Simulation summary

- ZrPd3Ge2 in Pmc2_1, Al-on-Ge substitution (Al(Ge)) (next to 8 Pd and 1 Zr), substitution level 1/8: HSE06 electronic density of states near the Fermi level (within about 0.4 eV) 0.387 states/eV per atom
- alpha-Ta2C in P-3m1: PBEsol electronic density of states near the Fermi level (within about 0.4 eV) 0.276 states/eV per atom
- Zr4AlFe15Au4 in R3m: r2SCAN electronic density of states near the Fermi level (within about 0.4 eV) 0.677 states/eV per atom, spin polarisation of the electronic states near the Fermi level -37.01 %, highest spin magnetic moment among all atomic sites 2.674 μB
- CrGaAl2 in I4/mmm, neutral Ga-on-Cr antisite (Ga(Cr)), cell size N_atoms = 32: HISS electronic density of states near the Fermi level (within about 0.4 eV) 0.247 states/eV per atom, spin polarisation of the electronic states near the Fermi level 2.01 %, net μ_spin per cell 3.737 μB, highest spin magnetic moment among all atomic sites 3.568 μB
- CaMnFeSi2 in I-4m2: HSE06 electronic density of states near the Fermi level (within about 0.4 eV) 0.455 states/eV per atom, spin polarisation of the electronic states near the Fermi level -11.37 %, highest spin magnetic moment among all atomic sites 3.522 μB
- RuH in Fm-3m: r2SCAN electronic density of states near the Fermi level (within about 0.4 eV) 0.586 states/eV per atom
- Heusler NbCo2Al in Fm-3m, neutral H interstitial defect (H(i)), cell size N_atoms = 32: PBEsol electronic density of states near the Fermi level (within about 0.4 eV) 0.566 states/eV per atom, spin polarisation of the electronic states near the Fermi level 2.57 %, net μ_spin per cell 14.96 μB, highest spin magnetic moment among all atomic sites 1.018 μB
- Ag9Cu in Pmmm, neutral Ag vacancy (site 5 of 5), 40-atom cell: PBEsol electronic density of states near the Fermi level (within about 0.4 eV) 0.265 states/eV per atom